Computed values

## CaPtGe in Imm2, no. 44
PBEsol results
bulk modulus: 99 GPa

## PdPtAuCu₂ in Cm, no. 8
EAM (force field) results
bulk modulus: 173 GPa

## CaMg₃C₄N₈ in R3̄m, no. 166
PBEsol results
bulk modulus: 94 GPa

## RbK₄CuO₂S in P4/mmm, no. 123
MACE-MPA-0 (machine-learned potential) results
bulk modulus: 22 GPa

## In₂Si₄O₁₁ in P1̄, no. 2
rVV10 results
bulk modulus: 66 GPa

## NbOsP in F4̄3m, no. 216
PBEsol results
bulk modulus: 227 GPa

## K2HgSiSe4 in I-42m
PBEsol results
bulk modulus: 24 GPa

## K₃Lu₃SeS₅ in P31m, no. 157
PET-MAD-S 1.6 (machine-learned potential) results
bulk modulus: 46 GPa

## SrPtO₃ in Cmcm, no. 63
PBEsol results
bulk modulus: 160 GPa

## TiZrTaSe₆ in P3m1, no. 156
rVV10 results
bulk modulus: 38 GPa

## SrCa₂NSb in P4/mmm, no. 123
PET-MAD-S 1.6+D3(BJ) (machine-learned potential) results
bulk modulus: 60 GPa

## ordered La₃As₀.₅P₁.₅ in Cm, no. 8
MACE-MPA-0 (machine-learned potential) results
bulk modulus: 38 GPa

## NbW4Mo in P3m1
PBEsol results
bulk modulus: 291 GPa

## NbZrCN in Pmm2, no. 25
PBEsol results
bulk modulus: 286 GPa

## HfNiGa in I4mm, no. 107
HSE06 results
bulk modulus: 144 GPa

## Ti₃Mo in Imma, no. 74
EAM (force field) results
remark: doubtful: it relaxed to a cell whose proportions differ from the given one's by over 8%
bulk modulus: 136 GPa

## LaNaOS in P4/nmm
SevenNet-l3i5 (machine-learned potential) results
bulk modulus: 63 GPa

## TiNi₂Si₂ in I4/mmm, no. 139
HSE06 results
bulk modulus: 183 GPa

## In3NPAs in Imm2
r²SCAN results
bulk modulus: 80 GPa

## LaAgMoWO8 in I-4
PBEsol results
bulk modulus: 80 GPa

## ErZnAsO in R3̄m, no. 166
SevenNet-0 (machine-learned potential) results
bulk modulus: 82 GPa

## Cu₂TeCl₆ in R3̄, no. 148
LDA results
bulk modulus: 24 GPa

## CaZrTi₂O₇ in C2, no. 5
PBEsol results
bulk modulus: 122 GPa

## ordered InP₀.₄As₀.₆ in Imm2, no. 44
PBEsol results
bulk modulus: 60 GPa

## La₃CoSb in Pm3̄m, no. 221
PBEsol results
bulk modulus: 56 GPa

## LaPt4Zn2 in I4/mmm
PBEsol results
bulk modulus: 162 GPa

## Zr₄InO₂Se in P6̄m2, no. 187
PBEsol results
bulk modulus: 138 GPa

## RuCuAl4 in R-3m
HSE06 results
bulk modulus: 104 GPa

## Zr₂Ta₂C₃Si in Imm2, no. 44
PBEsol results
bulk modulus: 226 GPa

## TaNb2W3C3 in P3m1
PET-OMat-S (machine-learned potential) results
bulk modulus: 258 GPa

## ordered Cd₀.₂Zn₀.₈O in I4̄m2, no. 119
MACE-MPA-0 (machine-learned potential) results
bulk modulus: 117 GPa

## TaNi₂Sn in Fm3̄m, no. 225
LDA results
bulk modulus: 215 GPa